Calculated properties

| compound | symmetry | system | functional | remark | result |
|---|---|---|---|---|---|
| Pca2_1 Hf0.5Zr0.5O2(001) ferroelectric capacitor with RuAl(110) top and bottom electrodes in short circuit | - | 8 cation planes thick, ordered alloy, CsCl-type RuAl strained to fit the film, abrupt single-domain model, polarization counted from cubic fluorite, with 1/2 N added for each outermost cation at its top interface, polarized away from the top interface, at the interface that the polarization points toward | r²SCAN+rVV10 | not checked against measurements; the film reconstructed here | distance from the film's outermost cations to the electrode's first plane 2.42 Å; buckling of the electrode's first plane 0.53 Å; Bader charge of the nearer half of the electrode 0.25 e/nm²; mean Bader charge of the film's outermost O -1.38 e; greatest height of the film's O beyond its outermost cations 0.91 Å |
| monoclinic hafnia | - | native oxygen interstitial next to tungsten incorporated on the hafnium sublattice, charge -1, spin 1/2, about C1 symmetry, nucleus: O with 3 Hf at 2.17 to 2.27 Å and 1 W at 2.25 Å, 2.25 Å from the atom with the most spin | r²SCAN on HSE06 geometries | in a test radical the isotropic part was over 25% off the all-electron value | isotropic ¹⁷O hyperfine coupling a -5.13 MHz; axial ¹⁷O hyperfine coupling b (A∥ = a + 2b) -2.97 MHz |
| hydroxylated α-cristobalite SiO2(101) with 4.9 single silanols per nm² | - | reaction O-V(NEtMe)3* → O-VH(NEtMe)2* + MeN=CHMe (β-hydride elimination; following O-H* + V(NEtMe)4 → O-V(NEtMe)3* + HNEtMe; the grafted V is bonded to one O of the surface), slab model with a 1.63 nm² lateral cell | HSE06-D3(BJ)//r²SCAN+rVV10 | not checked against measurements | reaction energy (to the separated products) 2.24 eV; reaction energy (to the adsorbed products, before desorption) 1.36 eV; desorption energy of the gaseous product 0.88 eV |
| clean Cu(111) | - | one impact of a neutral 5 eV Cl atom, at normal incidence, lateral offsets 0.71 Å and 1.90 Å from two Cu atoms at the top, surface at 0 K | r²SCAN molecular dynamics | the total energy wasn't well conserved; one trajectory, not a mean | greatest recoil energy of any of the slab's Cu atoms 4.53 eV |
| cyclo[C(CH2CH3)(SiI)CHCHCHCH] adsorbed on Ni/Si-terminated NiSi(010) (axes b < a < c) | - | - | rev-vdW-DF2 | some starts fell apart, so it may be short-lived | net Bader charge on the adsorbate -1.19 e; work function change on adsorption (one adsorbate per 1.16 nm²) -0.75 eV; highest harmonic wavenumber of the adsorbate 3086 cm-1 |
| amorphous GaZnO_x (Ga/Zn = 2/1) | - | Zn atom (with a share of the trapped electrons; neighbours O at 1.99, 2.06 and 2.12 Å; nearest metal Zn at 2.38 Å; 4.31 Å from the defect) at interstitial H (charge -1; as a hydroxyl; nearest metals Ga at 2.4 Å, Zn at 2.6 Å, Zn at 2.7 Å, Zn at 3.1 Å and Ga at 3.2 Å) | LAK ΔSCF on r²SCAN geometries | not checked against measurements; a learned potential made the glass; metals trap two of the electrons; without the cell's charged background, about 0.2 eV higher per unit of positive charge | core-level Zn 2p binding-energy shift (relative to its element's mean in the defect-free film) -0.39 eV |
| vacuum-separated ZrO2 (100) slab containing 6 cation planes and constructed from the non-centrosymmetric orthorhombic structure (space group Pca2_1) | - | polar axis: c, surface substitution: one O by 2 Cl, substitutions per face: 1, cell area: 26 Å² | r²SCAN on r²SCAN+rVV10 geometries | not checked against measurements; the bare film is only metastable | energy change from the bare film (per O replaced by 2 Cl, taking up HCl and giving off H2O, negative if favorable) -0.858 eV |
| LaF3 (0001) surface | - | ligand transfer F* + GeCl4 → Cl* + GeFCl3, which hands Cl to a top La atom (originally bonded to 9 F), periodic surface cell, 1.33 nm² in area | rev-vdW-DF2//r²SCAN+rVV10 | not checked against measurements; other bonds change too | adsorption energy before reaction (negative if bound) -0.48 eV; reaction energy (from the separated reactants to the separated products) 0.01 eV; reaction energy (from the separated reactants to the adsorbed products, before desorption) -0.68 eV; desorption energy of the gaseous product 0.69 eV |
| Si2N2O | Cmc21 | Sc on Si's site, charge 0, spin 1/2, about C1 symmetry, nucleus: N with 2 Si at 1.66 to 1.68 Å and 1 Sc at 1.99 Å, 3.04 Å from the atom with the most spin | PBEsol on HSE06 geometries | - | isotropic ¹⁴N hyperfine coupling a 5.56 MHz; axial ¹⁴N hyperfine coupling b (A∥ = a + 2b) 3.81 MHz; quadrupole coupling eQVzz/h of ¹⁴N 1.06 MHz; net spin on the atom (in its Voronoi cell) 0.082 electrons |
| RhSi (rhodium silicide) | #62 | yttrium incorporated on the silicon sublattice, chemical potentials bounded by the elemental phases or spontaneous vacancy formation, competing compounds not considered | DFT-r2SCAN | not checked against measurements | solution energy (Rh-rich, Y from bulk Y) 0.24 eV; solution energy (Si-rich, Y from bulk Y) 1.94 eV |
| amorphous In-Zn oxide (In:Zn = 1:2) | - | O atom (bonded to 5 Zn; 3.34 Å from the defect) at interstitial H (charge +1; as a hydroxyl; nearest metals Zn at 2.3 Å, Zn at 2.4 Å, In at 2.5 Å, Zn at 2.5 Å and Zn at 2.6 Å) | LAK on r²SCAN geometries | such values missed their lab check; a learned potential made the glass | quadrupole coupling C_Q of ¹⁷O 2.34 MHz |
| CHCCHCCH* + O* → CHCCHCC* + OH* step on the (100) surface of Ir | - | - | r²SCAN+rVV10//rev-vdW-DF2 | not checked against measurements | reaction energy (each species adsorbed separately) 0.15 eV |
| the reaction SiH3SiH* → SiH3* + SiH* on Si-terminated HfSi(210) (axes b < c < a) | - | - | optB88-vdW//rev-vdW-DF2 | not checked against measurements; an adsorbate has partly split | reaction energy (each species adsorbed separately) 0.10 eV |
| IrO2 | P42/mnm | dissolved Mn, rich limits set by the pure elements or spontaneous vacancies, ignoring other compounds | PBEsol on r²SCAN geometries | the same calculation in r2SCAN missed its lab check; this route is in doubt | equilibrium activation energy of diffusion by Ir vacancies, from its most stable site (Ir-rich) 7.21 eV; equilibrium activation energy of diffusion by Ir vacancies, from its most stable site (O-rich) 4.55 eV |
| Al(CH3)2(Cp)(ads) → Al(CH3)2(ads) + Cp(ads) on RuAl(110) with Al/Ru termination | - | - | r²SCAN+rVV10//rev-vdW-DF2 | the same calculation in rev-vdW-DF2 missed its lab check; the slab's lower magnetic state isn't used; further bonds break past the saddle | energy of the transition state relative to the gas-phase reactant -3.01 eV |
| polar orthorhombic ZrO2 (space group 29) with cation-site Nd at 6.25% and compensating O vacancies on 1.56% of the O sublattice | - | (111)-oriented film at 0% epitaxial strain, biaxial, one Zr30Nd2O63 special quasirandom structure, uniform switching through the t-phase | r²SCAN+rVV10 | this method missed its lab check; real films switch at far lower fields | intrinsic coercive field from the path's steepest slope (forward) 7.1 MV/cm; intrinsic coercive field from the path's steepest slope (backward) 11.2 MV/cm |
| 3.7 HBr nm⁻² on initially bare 4H-SiC(11-20) | - | removal of one surface atom as SiBr(g), periodic surface cell, 1.07 nm² in area | HSE06//r²SCAN+rVV10 | not checked against measurements; an upper bound | removal energy (at the easiest site found, with any ligands taken from the surface) 7.44 eV |
| vapor-phase protonolysis MeCpPtMe3 + PH3 → Pt(CH3)3(PH2) + MeCpH | - | MeCpH: 1-methylcyclopentadiene | PW6B95-D3(BJ)//ωB97X-D3(BJ) | the same calculation in ωB97M-V missed its lab check on activation energies | activation enthalpy at 298 K (from separated reactants, singlet path) 86.9 kJ/mol |
| diamond-cubic Ge | Fd-3m | vacancy of Ge next to interstitial H, in its lowest form at each charge | DD-r²SCAN | the spin is unsure | relaxation volume (charge -1, Fermi level at the valence band top) -8.8 Å³; relaxation volume (charge -1, Fermi level at the conduction band bottom) -16.6 Å³; slope of the formation energy with tensile biaxial strain in the (001) plane (charge -1, Fermi level at the valence band top) 53 meV/%; slope of the formation energy with tensile strain under uniaxial stress along [110] (charge -1, Fermi level at the valence band top, minimum over orientations) -1 meV/%; slope of the formation energy with tensile strain under uniaxial stress along [110] (charge -1, Fermi level at the valence band top, maximum over orientations) 53 meV/% |
| Sr- and Ta-codoped o-HfO2 (Pca2₁), Sr at 3.12% and Ta at 6.25% of the cation sublattice | - | zero external stress, single Hf29Ta2SrO64 SQS cell, lowest-lying free (unconstrained) switching path found, 32-f.u. cell | DFT-r2SCAN | not checked against measurements | switching barrier 62.7 meV per formula unit |
| BN (boron nitride) | - | B primary knock-on atom (PKA), hexagonal BN structure, atom with 3 N neighbours, 192 atoms at 0 K, lattice from r2SCAN+rVV10, recoil direction [0.37 -1 0.63 0.62] (58° from a bond), passing 0.6 Å from the N atom 4.1 Å along the path, one run with a 39.1 eV recoil | r²SCAN molecular dynamics | - | distance of the struck atom from its site (at 257.9 fs) 5.54 Å |
| ordered Mg0.75Cd0.25Te | #215 | antimony incorporated on the magnesium sublattice, chemically ordered alloy | r²SCAN+rVV10 | - | distance from the Sb atom to its nearest neighbour, Te (charge 0) 2.98 Å; displacement of the Sb atom from the lattice site (charge 0) 0.88 Å; distance from the Sb atom to its nearest neighbour, Te (charge -1) 3.00 Å; displacement of the Sb atom from the lattice site (charge -1) 1.11 Å |
| bare Ag(111) | - | ordered monolayer of the thiol C7H8S (R-SH → RS* + ½ H2, R = benzyl), 3.97 molecules per nm², 2 per cell | BEEF-vdW on rev-vdW-DF2 geometries | this kind of calculation missed its lab check; without the metal adatoms that real thiolates bind; such changes were mostly too negative | change in work function on coating -0.40 eV |
| AlN(10-10) with one NH2 on each surface Al atom and one H on each surface N atom | - | Cl atom (in Cl3Si; bonded to Si; Cl-Si 2.21 Å) of the adsorbed product of the step N-H* + SiCl4 → N-SiCl3* + HCl, θ = 1.08 nm⁻² | r²SCAN ΔSCF on r²SCAN+rVV10 geometries | its lab check passed, but had no case like this; the product may have lower forms | core-level Cl 2p3/2 binding energy (from the vacuum level of the adsorbate-free surface, calibrated to one measured line) 202.11 eV |